First-principles data

Task: estimate the HSE06+rVV10 on r2SCAN+rVV10 geometries result for single Ir atom on free-standing monolayer 1H-MoS2 with a V_MoS3 vacancy complex (one Mo and three neighbouring S, cut from the upper face) (remark: the same calculation in r2SCAN+rVV10 missed its lab check; the top is a crossing of two electronic states).
Answer: energy relative to the free atom (at the transition state for passing through) -7.79 eV and energy relative to an adatom on the pristine sheet (at the transition state for passing through) -4.76 eV